Calculated properties

karrooite (MgTi2O5) (Cmcm), (001) face, 10.0 Å thick layer | LDA+U | conduction band minimum below the vacuum level: 3.62 eV
MgIn2HfO6 (11-20) (P-3m1), 7.0 Å thick layer | r2SCAN meta-GGA | conduction band minimum below the vacuum level: 3.71 eV